With r2SCAN with a full core hole, we obtain for an O atom (neighbours In at 2.05 Å (which has 5 O), In at 2.11 Å (5 O), In at 2.12 Å (6 O)) in amorphous phase of In-Ga-Zn-O with 10:1:1 cation stoichiometry (undefected host, quenched structure no. 7, broadening width 1 eV, energies corrected to reproduce the experimental peak in ZnO) (remark: not checked against measurements; a learned potential made the glass) a peak cross-section of the O K-edge absorption (1st of 3 peaks) of 0.89 Mb, a peak cross-section of the O K-edge absorption (2nd of 3 peaks) of 0.67 Mb and a peak cross-section of the O K-edge absorption (3rd of 3 peaks) of 0.44 Mb.
With PBEsol + non-self-consistent spin-orbit coupling on rescaled r2SCAN geometries, we obtain for a self-supporting film (orientation (110), thickness 1.46 nm) of osmium monosilicide (OsSi) (space group Pm-3m, no. 221) (7-layer slab at 300 K, current in the [001] direction) (remark: not checked against measurements) a ballistic conductance per width (Fermi level shifted by -0.2 eV) of 12.5 G₀/nm, a ballistic conductance per width (Fermi level shifted by -0.1 eV) of 12.4 G₀/nm, a ballistic conductance per width (Fermi level shifted by +0.1 eV) of 10.2 G₀/nm and a ballistic conductance per width (Fermi level shifted by +0.2 eV) of 10.1 G₀/nm.
With one-shot HSE06 on r2SCAN+rVV10 orbitals and geometries, we obtain for a free-standing (101) film of 6 cation layers cut from tetragonal (P42/nmc) ZrO2 (indexed on a 3.6 × 3.6 × 5.2 Å cell, bare, doped with 1 Be for Zr and 1 O vacancy per 45 Å² cell, dopants in the second cation layer) (remark: not checked against measurements; the doped film is only metastable) a solution energy (taking up wurtzite BeO and giving off monoclinic ZrO2) of 1.411 eV per Be.
Calculations on Sc on Si's site next to a vacancy of Si in 4H-SiC (space group P63mc) (on the quasi-cubic site of Si and the quasi-cubic site of Si, net spin 1 μB at charge 0 and 2 μB at charge -1) with HISS (remark: the same atoms are lower as another defect; the spin is unsure; may be a broken-symmetry spin state) yield a mass-weighted displacement ΔQ between the charge states (0/-1) of 1.03 amu^½ Å and a largest displacement of an atom between the charge states (0/-1) of 0.18 Å.
Calculations on an In atom (bonded to 6 O; to 5 O without the defect; 3.65 Å from the defect) at interstitial H (charge +1; as a hydroxyl; nearest metals Ga at 2.3 Å, Ga at 2.5 Å, In at 2.7 Å, In at 2.8 Å and Ga at 3.3 Å) in amorphous In-Ga oxide (In:Ga = 1:1) with HSE06 on r2SCAN geometries (remark: such values missed their lab check, which had only other elements; a learned potential made the glass; includes a lasting rearrangement of the glass) yield a quadrupole coupling C_Q of ¹¹⁵In of -307 MHz.
Calculations on the N–Sn complex (NO–SnHf) in monoclinic hafnium(IV) oxide (space group P21/c, no. 14) (ground-state structure at each charge state q) with DFT-HSE06 (remark: the supercell may bias an open shell's anisotropy; its two charges lie on unlike sites or axes; not checked against measurements) yield a transition level above the valence band top at a hydrostatic volume change of -1.5% (+2/+1) of 1.685 eV, a transition level above the valence band top at a hydrostatic volume change of +1.5% (+2/+1) of 1.700 eV, a transition level above the valence band top at -2% biaxial strain in the (001) plane (+2/+1) of 1.682 eV, a transition level above the valence band top at -1% strain under uniaxial stress along [100] (+2/+1) of 1.702 eV and a transition level above the valence band top at +1% strain under uniaxial stress along [100] (+2/+1) of 1.672 eV.
Calculations on a loss peak (mostly the O-H stretch of OH bonded to Si) in the infrared difference spectrum (after less before, reacting groups only, field normal to the surface, 20 cm-1 line width) of the step O-SiMe3* + SiH(NMe2)3 → O-SiH(NMe2)2* + SiMe3(NMe2) (earlier: SiMe3(NMe2) binds at O-H and loses NMe2 as HNMe2) on hydroxylated (101) face of α-cristobalite SiO2 with 4.9 OH nm⁻² present as single silanols (A_cell = 1.6 nm²) with r2SCAN+rVV10 (remark: not checked against measurements; the product may have lower forms) yield an infrared intensity lost (per cell, as that of one line of the same height) of 29 km/mol.
With r2SCAN+rVV10, we obtain for a surface O atom (bonded to 3 La, and to Si of the adsorbate; 0.2 Å below the adsorbate-free surface's top heavy atom) beside the adsorbed product of the step O-H* + Si2Cl6 → O-Si(SiCl3)Cl2* + HCl (SiCl3 = trichlorosilyl) on hydroxylated hexagonal La2O3(0001), with 10.0 OH per nm² (coverage 0.83 per nm²) (remark: one of several forms of this termination; the surface is metastable, as it has a lower form; the product may have lower forms) a shortest bond length O-La of 2.52 Å, a longest bond length O-La of 3.04 Å and a bond length O-Si (to the adsorbate) of 1.59 Å.
Calculations on a single Cr atom adsorbed at the B step edge (triangular microfacet) of Cu(111) with DFT-PBEsol (remark: the same calculation in r2SCAN+rVV10 missed its lab check on barriers) yield a hopping barrier on the upper terrace of 0.025 eV, a hopping barrier along the step's foot of 0.224 eV, a barrier for descending the step by a hop, from its upper edge of 0.582 eV, a Ehrlich-Schwoebel barrier by a hop (descent saddle less terrace saddle) of 0.575 eV, a barrier for descending the step by exchange, from its upper edge of 0.229 eV and a Ehrlich-Schwoebel barrier by exchange (descent saddle less terrace saddle) of 0.223 eV.
With r2SCAN molecular dynamics, we obtain for the recoil ejection of GaBr from the surface of reconstructed OH-terminated amorphous InGaZnO4 surface after OH-to-Br exchange at 5.2 nm⁻² (kick along the outward normal to the group GaBr as a whole with ligands that it shared with its neighbours, which has 4 Ga-O and 1 Br-In bonds to the surface and whose Ga lies 2.33 Å below the highest atom, 1.16 nm² cell at 0 K) (remark: not checked against measurements; may be off, as the trajectory didn't conserve energy well; it probably has to squeeze past another atom; a learned potential made the glass; the threshold for a recoil of one of its atoms alone could be quite different) a threshold recoil energy (at which the Ga leaves as GaBrO) of 16.5 eV.
Calculations on Zn diffusion along the coincidence interface of Cu(111) with Si-terminated 3C-SiC(111) (matched at 13:9 surface cells, rotated by 13.9°, SiC strained by -1.4% and -1.4%) with DFT-r2SCAN (remark: this method missed its lab check; an idealized interface) yield a segregation energy from its most stable site in bulk Cu (negative if bound) of 0.00 eV.
With transition-state theory on r2SCAN+rVV10 with PBEsol's prefactor, we obtain for a single O adatom on Hf(0001) (remark: this method missed its lab check on barriers; the slab's magnetism may be an artefact) a rate per path of hopping in the easiest direction (25 °C) of 0.0022 s⁻¹, a rate per path of hopping in the easiest direction (100 °C) of 2.9 s⁻¹, a rate per path of hopping in the easiest direction (250 °C) of 11000 s⁻¹ and a rate per path of hopping in the easiest direction (400 °C) of 1.1e+06 s⁻¹.
With DFT-HSE06, we obtain for the Ga–Ge complex (GaAl–GeAl) in w-aluminium nitride (charge 0, spin 1/2, about Cs symmetry, nucleus: N with 4 Al at 1.88 to 1.89 Å, 4.8 Å from the atom with the most spin) (remark: this charge is never the stable one; rough, as it's sensitive to the k-mesh) a principal ¹⁴N hyperfine value (smallest in size) of 8.38 MHz, a principal ¹⁴N hyperfine value (middle in size) of 8.41 MHz, a principal ¹⁴N hyperfine value (largest in size) of 9.35 MHz and a core-polarization part of the isotropic ¹⁴N hyperfine coupling of -0.10 MHz.
Calculations on gaseous ZrCl4(NMe3) (name: tetrachloro(trimethylamine)zirconium) with binary-encounter-Bethe (BEB) theory on Hartree-Fock orbitals with an ωB97M-V threshold (remark: not checked against measurements) yield a total electron-impact ionization cross section at 12 eV of 0.178 Å² and a total electron-impact ionization cross section at 15 eV of 2.33 Å².
With DD-PBE0 on HSE06 geometries, we obtain for the Nb–vacancy complex (NbZr–VO) in monoclinic zirconium(IV) oxide (charge -1, spin 1, on the O site with 4 Zr at a mean 2.21 Å, about C1 symmetry, nucleus: Nb with 6 O at 2.12 to 2.27 Å, part of the defect and with the most spin) (remark: transition-metal guests' couplings missed their lab check; the orbital term is left out, and may be large) an axial ⁹³Nb hyperfine coupling b (A∥ = a + 2b) of 23.7 MHz.
Calculations on interstitial Nb (Nb_i) in Ta4N3 (space group I4/mmm, no. 139) (rock-salt (B1) derivative with ordered vacancies) with DFT-r2SCAN yield a Bader charge of Nb of 1.08 e, a magnetic moment of Nb of 0 μB, a relaxation volume of 21.4 Å³, a shortest Nb-N distance of 2.08 Å and a shortest Nb-Ta distance of 2.36 Å.
Calculations on the Be–Mg complex (BeB–MgB) in c-boron nitride (ground-state structure at each charge state q) with DFT-r2SCAN (remark: not checked against measurements) yield a relaxation volume (charge 0) of 12.4 Å³, a slope of the formation energy with tensile biaxial strain in the (001) plane (charge 0, minimum over orientations) of -513 meV/%, a slope of the formation energy with tensile biaxial strain in the (001) plane (charge 0, maximum over orientations) of -399 meV/%, a slope of the formation energy with tensile strain under uniaxial stress along [110] (charge 0, minimum over orientations) of -264 meV/% and a slope of the formation energy with tensile strain under uniaxial stress along [110] (charge 0, maximum over orientations) of -172 meV/%.
Calculations on a single Ga adatom on Ru(0001) with r2SCAN+rVV10 (remark: the program warned about an electronic state) yield an energy in the hcp hollow less that in the fcc hollow of -0.116 eV.
Calculations on an O atom (bonded to 1 In and 3 Zn; 2.85 Å from the defect) at an O vacancy holding two H (charge 0; as two H on metals; the missing O was bonded to 1 In and 3 Zn; nearest metals Zn at 1.8 Å, In at 1.8 Å, Zn at 2.2 Å, Zn at 2.7 Å and In at 3.2 Å) in non-crystalline In-Zn oxide of metal composition In:Zn = 1:2 with LAK on r2SCAN geometries (remark: such values missed their lab check; a learned potential made the glass) yield a quadrupole coupling C_Q of ¹⁷O of 2.31 MHz.
With DFT-HSE06, we obtain for diffusion of the Be_Zn-Vac_Zn complex in wurtzite zinc monoxide (path: the lowest for long-range travel, charge -2) (remark: a rival form or path lies close; not checked against measurements) a migration volume (positive if pressure raises the barrier) of 8.4 Å³, a slope of the migration barrier with tensile biaxial strain in the (001) plane of -111 meV/%, a slope of the migration barrier with tensile strain under uniaxial stress along [100] (minimum over orientations) of -48 meV/% and a slope of the migration barrier with tensile strain under uniaxial stress along [100] (maximum over orientations) of -23 meV/%.
Calculations on N replacing Si near the interface of Si3N4 on Si(001) (in the silicon, 4.3 Å away from interface 1) with TASK (remark: one site in one model; shallow levels aren't counted) yield a stable charge with the Fermi level at the VBM of Si of 1 e and a stable charge with the Fermi level at the CBM of Si of -1 e.
With harmonic transition-state theory on rev-vdW-DF2, we obtain for the reaction MoCp(CO)2(NO)* + O* → Mo(cyclo[CCHCHCHCH])(CO)2(NO)* + OH* on Mo(110) precovered with 4.6 O per nm² (lateral cell area: 1.75 nm²) (remark: this method missed its lab check on clean surfaces' barriers; the barrier may be too high, as the path starts above the reactants' lowest state; may be too fast, as any rise to the separated fragments isn't counted) a log10 of the forward rate constant in s⁻¹ (200 °C, per site at unit coverages) of -16.7, a log10 of the forward rate constant in s⁻¹ (300 °C, per site at unit coverages) of -11.4 and a log10 of the forward rate constant in s⁻¹ (400 °C, per site at unit coverages) of -7.7.
With DFT-r2SCAN, we obtain for an O atom (bonded to 2 In and 2 Ga; 2.75 Å from the defect) at an O vacancy (charge 0; the missing O was bonded to 1 In and 3 Ga; nearest metals Ga at 1.5 Å, Ga at 2.0 Å, Ga at 2.4 Å, In at 2.5 Å and Ga at 3.2 Å) in amorphous phase of In-Ga-Zn-O with 1:4:1 cation stoichiometry (remark: not checked against measurements; a learned potential made the glass; with the core hole its sign may differ) an initial-state O 1s binding-energy shift (relative to its element's mean in the defect-free film) of -0.18 eV and an initial-state O 1s binding-energy shift (relative to the same atom without the defect) of 0.19 eV.
Calculations on Al on Si's site next to interstitial Ni in diamond cubic Si (space group Fd-3m) (charge -1, Cs symmetry) with PBEsol at r2SCAN's lattice yield a mean distance from Al to 2 Si neighbours (for the defect's Al, 64-site cell, one k-point) of 2.392 Å.